Calculated properties

3C-silicon carbide [F$\bar{4}$3m, no. 216], substitutional Ga impurity at the C site (GaC), charge state +2, 3 unpaired electrons, free-carrier scattering neglected by r²SCAN + T-matrix and Boltzmann transport (remark: this method missed its lab check on dopants that give free carriers; the defect's scattering is probably a little low; leaves out scattering by the defect's spin or reorientation; may not be converged in the phonon mesh; rough, as it's largely extrapolated to long waves) => lattice thermal conductivity at 300 K (1e21 defects/cm³) 78.6 W/(m K)